YPd (Cmcm), on the lattice of YCu | r²SCAN | DOS within ~0.2 eV of EF 0.643 states/eV per atom | mean magnitude of the group velocity on the Fermi surface 4.997 10⁵ m/s | G_VRH 30.63 GPa | E_VRH 83.67 GPa | ν_VRH 0.366 | vL (polycrystal) 4.382 km/s
Ir₄La₂GeSi₃ (P-4m2), -3.6% biaxial strain in the (001) plane | LAK | DOS within ~0.2 eV of EF 0.538 states/eV per atom
Rh2TiGe (Fm-3m) | GGA-PBEsol | DOS within ~0.2 eV of EF 1.349 states/eV per atom | mean magnitude of the group velocity on the Fermi surface 1.749 10⁵ m/s
Ta₃B₂ (P4/mbm), +1.5% uniaxial strain along [100] | r²SCAN+rVV10 | DOS within ~0.2 eV of EF 0.246 states/eV per atom
BiRh₃Mn₂ (P-3m1) | GGA-PBEsol | DOS within ~0.2 eV of EF 0.630 states/eV per atom | spin polarization near EF 5.34 % | largest local magnetic moment (spin contribution) 3.737 μ_B
Mn₃P₄ (Immm) | r²SCAN | DOS within ~0.2 eV of EF 0.554 states/eV per atom | spin polarization near EF -25.88 % | largest local magnetic moment (spin contribution) 3.794 μ_B
PdAu3Sb6 (P3m1) | r²SCAN | DOS within ~0.2 eV of EF 0.548 states/eV per atom
Ir₃MoTi₂Hf₂ (I-4m2) | r²SCAN (remark: doubtful: the average over energy may be far from the value at the Fermi level itself, and can even change the other way) | DOS within ~0.2 eV of EF 0.443 states/eV per atom
Ta₅TiGe₃ (R3), +1.6% biaxial strain in the (0001) plane | HSE | DOS within ~0.2 eV of EF 0.365 states/eV per atom | energy relative to the unstrained structure 4.721 meV/atom | average in-plane normal stress (+ tensile, − compressive) 2.402 GPa
IrBa₂O₄ (I4/mmm), +1.6% biaxial strain in the (100) plane, other dimensions held | DFT-LDA | DOS within ~0.2 eV of EF 0.562 states/eV per atom
Ni₃PtFe₂Co₄ (P4mm) | r²SCAN | DOS within ~0.2 eV of EF 0.719 states/eV per atom | spin polarization near EF -62.33 % | largest local magnetic moment (spin contribution) 3.025 μ_B
InAuNi₄ (C2/m), at 2.5 GPa | r²SCAN | DOS within ~0.2 eV of EF 1.163 states/eV per atom
In₃Sb₂As (I4/mmm) | r²SCAN+D3(BJ) | DOS within ~0.2 eV of EF 0.543 states/eV per atom
NbMgSr₂O₆ (C2/m), +3% biaxial strain in the (001) plane | vdW-DF-cx | DOS within ~0.2 eV of EF 0.653 states/eV per atom
HgCo₂RhSc₄ (R-3m), -1.2% biaxial strain in the (0001) plane | r²SCAN | DOS within ~0.2 eV of EF 0.655 states/eV per atom | spin polarization near EF -10.77 % | largest local magnetic moment (spin contribution) 1.579 μ_B
Hf4BP3 (Pm-3m), at 1.5 GPa | LDA (VWN) | DOS within ~0.2 eV of EF 0.366 states/eV per atom